{"compound": "Pd5Ag2", "space_group": "C2/c", "method": "EAM (force field)", "G_H [GPa]": 42.17, "isotropic Young's modulus in the Voigt–Reuss–Hill (VRH) scheme [GPa]": 116.5, "isotropic Poisson ratio (VRH)": 0.382, "polycrystalline longitudinal elastic wave velocity v_l [km s⁻¹]": 4.368, "shear sound speed (polycrystalline) [km s⁻¹]": 1.910, "Debye temperature derived from elastic moduli [K]": 258.4}
{"compound": "Mg2Cd4S4TeSe", "space_group": "Cm", "method": "MACE-MPA-0 (machine-learned potential)", "G_H [GPa]": 14.35, "isotropic Young's modulus in the Voigt–Reuss–Hill (VRH) scheme [GPa]": 38.97, "highest phonon frequency at q = 0 for the cell used in the calculation [cm^-1]": 290.4, "ΔH_mix relative to MgCd2S2Te (P3m1) and MgCd2S2Se (P3m1) [meV atom⁻¹]": 4.895, "isotropic Poisson ratio (VRH)": 0.357, "polycrystalline longitudinal elastic wave velocity v_l [km s⁻¹]": 3.933}
{"compound": "BeCdSe2", "space_group": "Pmn21", "method": "PBEsol", "G_H [GPa]": 27.62, "isotropic Young's modulus in the Voigt–Reuss–Hill (VRH) scheme [GPa]": 72.01, "isotropic Poisson ratio (VRH)": 0.303, "polycrystalline longitudinal elastic wave velocity v_l [km s⁻¹]": 4.285, "shear sound speed (polycrystalline) [km s⁻¹]": 2.276}
{"compound": "AsTeS2", "space_group": "P1", "method": "rVV10", "G_H [GPa]": 5.00, "isotropic Young's modulus in the Voigt–Reuss–Hill (VRH) scheme [GPa]": 13.19, "isotropic Poisson ratio (VRH)": 0.319}
{"compound": "YTiCu2Pd4", "space_group": "Pmm2", "method": "SevenNet-l3i5 (machine-learned potential)", "remark": "doubtful: it relaxed to a cell whose proportions differ from the given one's by over 8%", "G_H [GPa]": 20.48, "isotropic Young's modulus in the Voigt–Reuss–Hill (VRH) scheme [GPa]": 58.23, "highest phonon frequency at q = 0 for the cell used in the calculation [cm^-1]": 194.0, "ΔH_mix relative to YTiPd6 (Pmm2) and YTiCu6 (Pmm2) [meV atom⁻¹]": -66.12, "isotropic Poisson ratio (VRH)": 0.422, "polycrystalline longitudinal elastic wave velocity v_l [km s⁻¹]": 4.117}
{"compound": "Mg3Sc4Ru", "space_group": "P4/mmm", "method": "PET-OMat-S (machine-learned potential)", "G_H [GPa]": 31.00, "isotropic Young's modulus in the Voigt–Reuss–Hill (VRH) scheme [GPa]": 78.77, "elastic modulus C11 [GPa]": 120.6, "elastic modulus C12 [GPa]": 23.56, "elastic modulus C13 [GPa]": 45.21, "elastic modulus C33 [GPa]": 61.53}
{"compound": "MgLaAgIn", "space_group": "F-43m", "method": "PET-MAD-S 1.6 (machine-learned potential)", "G_H [GPa]": 7.00, "isotropic Young's modulus in the Voigt–Reuss–Hill (VRH) scheme [GPa]": 20.11, "elastic modulus C11 [GPa]": 71.41, "elastic modulus C12 [GPa]": 44.97, "elastic modulus C44 [GPa]": 4.44, "isotropic Poisson ratio (VRH)": 0.438}
{"compound": "Y3ZnGa2", "space_group": "P4/mmm", "method": "PBEsol", "G_H [GPa]": 40.30, "isotropic Young's modulus in the Voigt–Reuss–Hill (VRH) scheme [GPa]": 101.7, "elastic modulus C11 [GPa]": 103.3, "elastic modulus C12 [GPa]": 51.56, "elastic modulus C13 [GPa]": 57.65, "elastic modulus C33 [GPa]": 100.4}
{"compound": "tetragonal Y2Ge2O7", "method": "SevenNet-0+D3(BJ) (machine-learned potential)", "G_H [GPa]": 52.42, "isotropic Young's modulus in the Voigt–Reuss–Hill (VRH) scheme [GPa]": 139.4, "elastic modulus C11 [GPa]": 239.0, "elastic modulus C12 [GPa]": 85.97, "elastic modulus C13 [GPa]": 81.75, "elastic modulus C33 [GPa]": 249.7}
{"compound": "ordered Cu2Hf0.5Zr0.5Se3", "space_group": "Pm", "method": "PET-OMat-S+D3(BJ) (machine-learned potential)", "G_H [GPa]": 22.80, "isotropic Young's modulus in the Voigt–Reuss–Hill (VRH) scheme [GPa]": 57.89, "highest phonon frequency at q = 0 for the cell used in the calculation [cm^-1]": 282.8, "ΔH_mix relative to Cu2HfSe3 (P21/m) and Cu2ZrSe3 (P21/m) [meV atom⁻¹]": 0.276, "isotropic Poisson ratio (VRH)": 0.270}
{"compound": "Te4O4SeS3", "space_group": "Cm", "method": "MACE-MPA-0+D3(BJ) (machine-learned potential)", "G_H [GPa]": 15.86, "isotropic Young's modulus in the Voigt–Reuss–Hill (VRH) scheme [GPa]": 40.74, "highest phonon frequency at q = 0 for the cell used in the calculation [cm^-1]": 545.9, "ΔH_mix relative to TeOSe (P21/m) and TeOS (P21/m) [meV atom⁻¹]": -4.255, "isotropic Poisson ratio (VRH)": 0.285}
{"compound": "AuSn2Sb", "space_group": "R-3m", "method": "PET-OMat-S (machine-learned potential)", "G_H [GPa]": 25.82, "isotropic Young's modulus in the Voigt–Reuss–Hill (VRH) scheme [GPa]": 67.07, "elastic modulus C11 [GPa]": 91.00, "elastic modulus C12 [GPa]": 38.91, "elastic modulus C13 [GPa]": 40.68, "elastic modulus C33 [GPa]": 78.46}
{"compound": "AgIn2PTe2", "space_group": "I-4m2", "method": "PET-OMAD-S (machine-learned potential)", "G_H [GPa]": 19.05, "isotropic Young's modulus in the Voigt–Reuss–Hill (VRH) scheme [GPa]": 50.72, "isotropic Poisson ratio (VRH)": 0.332, "polycrystalline longitudinal elastic wave velocity v_l [km s⁻¹]": 3.643, "shear sound speed (polycrystalline) [km s⁻¹]": 1.829, "Debye temperature derived from elastic moduli [K]": 195.9}
{"compound": "ordered In0.25Al0.75P0.5As0.5", "space_group": "Cm", "method": "PBEsol", "G_H [GPa]": 38.79, "isotropic Young's modulus in the Voigt–Reuss–Hill (VRH) scheme [GPa]": 99.13, "isotropic Poisson ratio (VRH)": 0.278, "hardness (Vickers, empirical estimate) [GPa]": 5.857, "polycrystalline longitudinal elastic wave velocity v_l [km s⁻¹]": 5.831, "shear sound speed (polycrystalline) [km s⁻¹]": 3.234}
{"compound": "HfZrCoNi", "space_group": "Amm2", "method": "PET-OMat-S (machine-learned potential)", "G_H [GPa]": 35.88, "isotropic Young's modulus in the Voigt–Reuss–Hill (VRH) scheme [GPa]": 99.54, "isotropic Poisson ratio (VRH)": 0.387, "polycrystalline longitudinal elastic wave velocity v_l [km s⁻¹]": 4.434, "shear sound speed (polycrystalline) [km s⁻¹]": 1.902, "Debye temperature derived from elastic moduli [K]": 252.8}
{"compound": "Rb3Tl3Cl2Br4", "space_group": "Cm", "method": "PET-OMat-S (machine-learned potential)", "G_H [GPa]": 6.82, "isotropic Young's modulus in the Voigt–Reuss–Hill (VRH) scheme [GPa]": 17.62, "highest phonon frequency at q = 0 for the cell used in the calculation [cm^-1]": 130.8, "ΔH_mix relative to Tl3ClBr2 (P-3m1) and Rb3ClBr2 (P-3m1) [meV atom⁻¹]": -2.982, "isotropic Poisson ratio (VRH)": 0.293, "polycrystalline longitudinal elastic wave velocity v_l [km s⁻¹]": 2.286}